Calculated properties

Within AM05, the neutral V_Zn defect in ordered Mg0.5Zn0.5O [P3m1, No. 156] (simulation box of 36 atoms) is found to have a net spin moment of the cell of 2 μB and a largest spin moment on one atom of 0.284 μB.
Within PBEsol, Co substituting for Fe in rhombohedral BiFeO3 [R3c] (1 in 6) is found to have a net spin moment of the cell of 1 μB and a largest spin moment on one atom of 3.380 μB.
Within LDA, the Hg_Ga defect (next to 1 Ga and 3 Se) in InGa3Se3S [P3m1, No. 156] (x_Hg = 8.33%) (remark: doubtful) is found to have a net spin moment of the cell of 0.000 μB and a largest spin moment on one atom of 0.000 μB.
The Nb_Zr defect (site 2 of 2) in ZrSnSSe3 [Cm, No. 8] (sublattice concentration 1/6) was studied in PBE+D3(BJ) (remark: doubtful: the moment doesn't fit the electron count, so bands are partly filled on this k-mesh), where its net spin moment of the cell equals 0.737 μB and its largest spin moment on one atom equals 0.198 μB.
Within PBE, Ag substituting for Cd in MgCdSSe [P3m1] (1 in 9) (remark: doubtful: the moment doesn't fit the electron count, so bands are partly filled on this k-mesh) is found to have a net spin moment of the cell of 0.853 μB and a largest spin moment on one atom of 0.145 μB.
Within PW91, the Zn_In defect (site 3 of 4) in ordered In0.625Sc0.375N [Cmm2, No. 35] (x_Zn = 10%) (remark: doubtful) is found to have a net spin moment of the cell of 0.333 μB and a largest spin moment on one atom of 0.103 μB.
The Sb_S defect in a sheet of HfS2 (x_Sb = 12.5%) was studied in LDA (remark: doubtful), where its net spin moment of the cell equals 0.000 μB and its largest spin moment on one atom equals 0.000 μB.
Within PBEsol+U, the neutral Vac_O defect (site 3 of 8) in VS2O8 [R3, No. 146] (simulation box of 33 atoms) is found to have a net spin moment of the cell of 3 μB and a largest spin moment on one atom of 1.123 μB.
Within LAK, the Ga_Si defect (site 1 of 2) in ordered Ge0.25Si0.75O2 [C2, No. 5] (sublattice concentration 1/6) is found to have a net spin moment of the cell of 1 μB and a largest spin moment on one atom of 0.172 μB.
Within r2SCAN+rVV10, the N_O defect (next to 1 Ge) in Ni4TiGeO8 [F-43m, No. 216] (x_N = 3.12%) (remark: not the ground state) is found to have a net spin moment of the cell of 31 μB and a largest spin moment on one atom of 1.626 μB.
The neutral V_Al defect in AlN [R-3m, No. 166] (biaxial ε∥ = +0.8% on (111), 32 atoms/cell) was studied in PBE+D3(BJ) (remark: doubtful: the moment doesn't fit the electron count, so bands are partly filled on this k-mesh), where its net spin moment of the cell equals 0.892 μB and its largest spin moment on one atom equals 0.033 μB.
The Au_Cr defect in SrCrO2 [P4/mmm, No. 123] (sublattice concentration 1/8) was studied in PBE+rVV10L+U (remark: doubtful: the moment doesn't fit the electron count, so bands are partly filled on this k-mesh), where its net spin moment of the cell equals 3.889 μB and its largest spin moment on one atom equals 3.595 μB.